Simulation summary

monoclinic HfO2 in P21/c, pair made of sulfur incorporated on the oxygen sublattice and a hydrogen interstitial (S(O)–H(i)), charge state +1, at the O site coordinated by 3 Hf at 2.04–2.14 Å | r2SCAN | Bader charge of O (one atom 0.9 Å from the defect's centre) -1.34 e | Bader charge of Hf (one atom 1.9 Å from the defect's centre) 2.54 e | Bader charge of Hf (one atom 2.4 Å from the defect's centre) 2.65 e | Bader charge of O (one atom 2.6 Å from the defect's centre) -1.34 e | Bader charge of O (one atom 2.8 Å from the defect's centre) -1.35 e | Bader charge of Hf (one atom 2.9 Å from the defect's centre) 2.65 e
rutile O2Ti, tungsten incorporated on the titanium sublattice (W(Ti)), q = +2 | r2SCAN | Bader charge of O (mean over 5 atoms 1.9 Å from the defect's centre) -1.15 e | Bader charge of O (one atom 2.0 Å from the defect's centre) -1.18 e | Bader charge of Ti (mean over 2 atoms 3.0 Å from the defect's centre) 2.33 e | Bader charge of O (mean over 7 atoms 3.5 Å from the defect's centre) -1.17 e | Bader charge of O (mean over 2 atoms 4.6 Å from the defect's centre) -1.15 e
α-Al2O3 in R-3c, Ge on Al's site next to interstitial O, charge -1 | r2SCAN | Bader charge of O (mean over 2 atoms 5.1 Å from the defect's centre) -1.67 e
(101) face of alpha-cristobalite SiO2 carrying 4.9 hydroxyls per square nanometre as single silanols, O atom (in C9H17N2O3Zr; bonded to H and O; accepting an H bond from O, donating an H bond to O) of the adsorbed product of the step O-Zr(C5H5)(NMe2)2* + O3 → O-Zr(C5H5)(NMe2)(NMeCH2-OOOH)* (earlier: ZrCp(NMe2)3 binds at O-H and loses NMe2 as HNMe2), coverage = 0.61/nm2 | r2SCAN on r2SCAN+rVV10 geometries (remark: the product may have lower forms; less sure, as electrons probably drifted into a level that the hole pulls down) | Bader charge of O (with the core hole, counting its charge) -0.37 e | adsorbate's gain of Bader electrons with the core hole (which overstates the charge transfer) 0.11
bare W(110), O atom (in CH3O2S; bonded to S, and to W of the surface; one of 2 alike) of reacted MeSO3H (split into CH3O2S (on W) and OH (on W)), coverage 0.88 per nm² | r2SCAN on r2SCAN+rVV10 geometries (remark: other products may be lower) | Bader charge of O (ground state) -1.28 e | Bader charge of O (with the core hole, counting its charge) -0.80 e | adsorbate's gain of Bader electrons with the core hole (which overstates the charge transfer) 0.65
OH-terminated m-ZrO2(-111) (4.5 bridging OH nm⁻²), surface O atom (bonded to H, O and Zr; donating an H bond to F; 0.2 Å above the adsorbate-free surface's top heavy atom) beside reacted F2 (split into 2 × F (on Zr)), coverage = 0.75/nm2 | r2SCAN on r2SCAN+rVV10 geometries (remark: other products may be lower; less sure, as electrons probably drifted into a level that the hole pulls down) | Bader charge of O (with the core hole, counting its charge) -0.46 e
bare RuAl (110) substrate, O atom (in C5MoO5; bonded to C and Mo) of reacted Mo(CO)6 (split into C5MoO5 (on Al and Ru) and CO (on Al and Ru)), coverage = 1.00/nm2 | r2SCAN on r2SCAN+rVV10 geometries (remark: other products may be lower) | Bader charge of O (ground state) -1.16 e | Bader charge of O (with the core hole, counting its charge) -0.75 e | adsorbate's gain of Bader electrons with the core hole (which overstates the charge transfer) 0.98
GaInO4Zn in P2/m, pair made of aluminum incorporated on the zinc sublattice and a zinc-site vacancy (Al(Zn)–V(Zn)), Ga and Zn ordered in rows, charge -1, atom: O with 3 In at 2.09 to 2.10 Å, 2.0 Å from the defect | r2SCAN | Bader charge of O (ground state) -1.22 e | change in the Bader charge of O (from the perfect crystal) 0.06 e
clean Ru(0001), O atom (bonded to H and C, and to Ru of the surface; donating an H bond to O) of intact adsorbed acetylacetone (enol), coverage = 0.99/nm2 | r2SCAN on r2SCAN+rVV10 geometries | Bader charge of O (ground state) -1.18 e | Bader charge of O (with the core hole, counting its charge) -0.78 e | adsorbate's gain of Bader electrons with the core hole (which overstates the charge transfer) 0.67
rutile O2Sn in P42/mnm, palladium incorporated on the tin sublattice (Pd(Sn)), q = 0 | r2SCAN | Bader charge of O (mean over 6 atoms 2.0 Å from the defect's centre) -1.11 e | Bader charge of Sn (mean over 2 atoms 3.2 Å from the defect's centre) 2.57 e | Bader charge of O (mean over 4 atoms 3.6 Å from the defect's centre) -1.28 e | Bader charge of Sn (mean over 3 atoms 3.7 Å from the defect's centre) 2.57 e | Bader charge of O (mean over 2 atoms 4.6 Å from the defect's centre) -1.28 e
m-ZrO2(010) with TiN(001) top and bottom electrodes and 5.5 additional O atoms per nm², O atom (bonded to 1 Ti at 1.85 Å and 2 Zr at 2.11 to 2.29 Å; 1.1 Å from the defect's centre; 2.0 Å into the monoclinic ZrO2(010) from the electrode's outer plane) at an O vacancy (2.0 Å into the monoclinic ZrO2(010) from the electrode's outer plane) in a stack | r2SCAN (remark: one small model of the interface; includes a wider rearrangement of the stack; atoms move off their sites; the defect has rebonded away from its first site) | Bader charge of O (ground state) -1.23 e | gain of electrons on the atom with a core hole (in the bands within about 1 eV of the Fermi level) 0.00
OZn, pair made of copper incorporated on the zinc sublattice and a native zinc interstitial (Cu(Zn)–Zn(i)), charge +1, atom: O with 1 Cu at 1.84 Å and 4 Zn at 2.03 to 2.24 Å, 1.8 Å from the defect | r2SCAN | Bader charge of O (ground state) -1.22 e | change in the Bader charge of O (from the perfect crystal) 0.05 e
rutile GeO2, zirconium incorporated on the germanium sublattice (Zr(Ge)), q = 0 | r2SCAN | Bader charge of O (mean over 6 atoms 2.0 Å from the defect's centre) -1.31 e | Bader charge of Ge (mean over 2 atoms 2.9 Å from the defect's centre) 2.60 e | Bader charge of O (mean over 4 atoms 3.3 Å from the defect's centre) -1.30 e | Bader charge of O (mean over 3 atoms 3.5 Å from the defect's centre) -1.29 e | Bader charge of O (mean over 2 atoms 5.2 Å from the defect's centre) -1.29 e
bixbyite In2O3 in Ia-3, pair made of a native oxygen interstitial and a native oxygen interstitial (O(i)–O(i)), q = 0 | r2SCAN | Bader charge of O (mean over 2 atoms 1.4 Å from the defect's centre) -0.69 e | Bader charge of O (one atom 1.7 Å from the defect's centre) -0.74 e | Bader charge of O (one atom 2.1 Å from the defect's centre) -0.74 e | Bader charge of In (mean over 2 atoms 2.1 Å from the defect's centre) 1.96 e | Bader charge of O (one atom 2.5 Å from the defect's centre) -1.28 e | Bader charge of O (one atom 2.7 Å from the defect's centre) -1.28 e
HfO4Zr in Pc, pair made of a zirconium-site vacancy and a hydrogen interstitial (V(Zr)–H(i)), polar orthorhombic phase, alternating Hf/Zr (001) layers, charge state -1 | r2SCAN | Bader charge of O (mean over 2 atoms 3.7 Å from the defect's centre) -1.33 e | Bader charge of Hf (one atom 4.0 Å from the defect's centre) 2.66 e
β-Si3N4(0001) with 6.0 NH2 and 6.0 NH per nm², O atom (in O2; bonded to O) of reacted O3 (split into O2 (on Si) and H2NO (with NH2 from the slab, with no bond to the surface)), coverage 0.67 per nm² | r2SCAN on r2SCAN+rVV10 geometries (remark: other products may be lower; less sure, as electrons probably drifted into a level that the hole pulls down) | Bader charge of O (with the core hole, counting its charge) -0.15 e | adsorbate's gain of Bader electrons with the core hole (which overstates the charge transfer) 0.53